DFT-r2SCAN predicts that InGd3O6 [#148] has an elastic stiffness C15 of 6.6 GPa. r2SCAN+rVV10 gives C4H14N2O6P2Zn2 [#14] an elastic stiffness C11 of 36.6 GPa, an elastic stiffness C12 of 19.7 GPa, an elastic stiffness C13 of 17.4 GPa, an elastic stiffness C22 of 45.9 GPa, an elastic stiffness C23 of 11.3 GPa and an elastic stiffness C33 of 41.8 GPa. DFT-r2SCAN gives Au2NiTi [#59] an elastic stiffness C44 of 48.8 GPa, an elastic stiffness C55 of 46.8 GPa and an elastic stiffness C66 of 42.3 GPa. r2SCAN+rVV10 gives C14H16N2O2S [#2] an elastic stiffness C11 of 36.2 GPa, an elastic stiffness C12 of 7.8 GPa, an elastic stiffness C13 of 8.4 GPa, an elastic stiffness C22 of 28.6 GPa, an elastic stiffness C23 of 8.1 GPa and an elastic stiffness C33 of 20.8 GPa. r2SCAN+U predicts that PdNi2O4 [#65] has an elastic stiffness C44 of 72.6 GPa, an elastic stiffness C55 of 70.0 GPa and an elastic stiffness C66 of 65.8 GPa. DFT-r2SCAN gives Zn4LaCa2Si4 [#71] an elastic stiffness C44 of 43.9 GPa, an elastic stiffness C55 of 59.4 GPa and an elastic stiffness C66 of 48.3 GPa. DFT-r2SCAN gives Cr2Zr2Si2C [#12] an elastic stiffness C44 of 127 GPa, an elastic stiffness C55 of 102 GPa, an elastic stiffness C66 of 95.3 GPa, an elastic stiffness C15 of 28.0 GPa, an elastic stiffness C25 of 6.1 GPa and an elastic stiffness C35 of -2.8 GPa. DFT-r2SCAN gives Er2CoSi2 [C2/m] an elastic stiffness C44 of 80.7 GPa, an elastic stiffness C55 of 66.2 GPa, an elastic stiffness C66 of 86.5 GPa, an elastic stiffness C15 of -7.3 GPa, an elastic stiffness C25 of 0.7 GPa and an elastic stiffness C35 of -0.7 GPa. r2SCAN+rVV10 predicts that Ti2AsSe6 [#12] has an elastic stiffness C46 of 17.6 GPa. DFT-r2SCAN gives NaH3Se2O6 (sodium trihydrogen selenite) [#14] an elastic stiffness C46 of 0.4 GPa. r2SCAN+rVV10 gives La4Te7 [#111] an elastic stiffness C11 of 101 GPa, an elastic stiffness C12 of 28.7 GPa, an elastic stiffness C13 of 33.8 GPa, an elastic stiffness C33 of 96.6 GPa, an elastic stiffness C44 of 26.2 GPa and an elastic stiffness C66 of 24.8 GPa. DFT-r2SCAN predicts that MnFe2Ru [I4/mmm] has an elastic stiffness C11 of 191 GPa, an elastic stiffness C12 of 152 GPa, an elastic stiffness C13 of 121 GPa, an elastic stiffness C33 of 234 GPa, an elastic stiffness C44 of 115 GPa and an elastic stiffness C66 of 130 GPa. r2SCAN+rVV10 predicts that CaY2Sb2 [P4/mbm] has an elastic stiffness C11 of 112 GPa, an elastic stiffness C12 of 30.2 GPa, an elastic stiffness C13 of 36.5 GPa, an elastic stiffness C33 of 123 GPa, an elastic stiffness C44 of 39.9 GPa and an elastic stiffness C66 of 48.0 GPa. DFT-r2SCAN gives Y3La2S4 [#12] an elastic stiffness C11 of 117 GPa, an elastic stiffness C12 of 58.2 GPa, an elastic stiffness C13 of 51.2 GPa, an elastic stiffness C22 of 123 GPa, an elastic stiffness C23 of 38.4 GPa and an elastic stiffness C33 of 141 GPa. DFT-r2SCAN predicts that AuGaS2 [Cc] has an elastic stiffness C46 of 5.0 GPa. DFT-r2SCAN predicts that AuMg2Ba [#63] has an elastic stiffness C44 of 17.1 GPa, an elastic stiffness C55 of 30.9 GPa and an elastic stiffness C66 of 19.6 GPa.